Computed values

Formula, Symmetry, Case, Method, Remark, Result
Ti6FeIn2, #189, "W dopant on a Ti site (W_{Ti}) (13-fold site), 1 out of 18", HSE06, -, DOS within ~0.4 eV of E_F 0.632 states/eV per atom
KNaHg2Br6, R-3, "(11-20) surface, 3.6 Å film", HSE12+SOC, -, computed smallest valence-to-conduction band gap at the same k-point 4.356 eV
ScFe5Ga7, #44, "neutral H interstitial (H_{i}), 26-atom host supercell, chemical potentials taken from the elemental phases", r2SCAN, -, E_form 0.40 eV
ordered Hf3.5Zr0.5FeNiAs2, #8, -, PBEsol, -, atomic volume 16.8 Å³/atom
Pb2FeBiO6, #12, "(010)-oriented surface, 11.3 Å thick film", r²SCAN+rVV10, not the ground state; doubtful: it includes the strain energy of another functional's geometry, surface energy γ 0.70 J/m2
Cu2ZnSiS2Te2, #5, "Se dopant on a S site (Se_{S}), 1 out of 8", r2SCAN, -, a-axis lattice constant 12.44 Å; length of lattice vector b 5.626 Å; unit cell dimension c 5.598 Å; average distance from the impurity site to the 4 nearest atoms 2.407 Å; change in average atomic volume 1.058 %
IrIn8O8, #139, -, r2SCAN, -, a-axis lattice constant 7.256 Å; unit cell dimension c 10.26 Å
Mg2Zn5O7, #44, "Cu dopant on a Zn site (Cu_{Zn}) (site 1 of 3), 1 out of 10", WC, doubtful: it includes the strain energy of another functional's geometry, substitution energy E_sub 2.69 eV
SrPd2Au4, #139, -, PBEsol, without LO-TO splitting, maximum zone-center phonon frequency (no LO-TO splitting) 218 cm⁻¹
B3 magnesium selenide, -, -, HSE06, -, m_e* 0.20 mₑ
KNa2Sb, -, "film with its surfaces parallel to the (110) planes, with a thickness of about 8 Å", HISS+SOC, -, computed band-gap energy 0.69 eV
strontium thioindate, #97, -, HSE06, -, lowest photon energy hν with α ≥ 10 μm⁻¹ 4.235 eV; spectral reflectance at 589 nm 15.84 %; n(589 nm) 2.322; extinction coefficient k at 589 nm 0.000; n(193 nm) 2.596; extinction coefficient k at 193 nm 1.346